According to r2SCAN+rVV10, the reaction C4H9S* + NH3 → BuSH + NH2* at a full inhibitor layer of butanethiol (bound by BuSH → C4H9S* + ½ H2; 5.7 per nm²) on bare Ru(0001) (1.57 nm² cell) has a dTS(H–S) of the bond formed in the reaction of 1.52 Å, a N–H separation at the saddle point for the bond that breaks of 1.45 Å, a S-Ru interatomic distance at the TS geometry (min. of 3 bonds broken in the reaction) of 2.32 Å, a longest sulfur–ruthenium distance in the transition state among the 3 such bonds broken in the reaction of 2.84 Å, a lower bound on the saddle-point imaginary frequency of 1082 cm^-1 and a ZPE(TS) − ZPE(separated reactants) of -0.06 eV.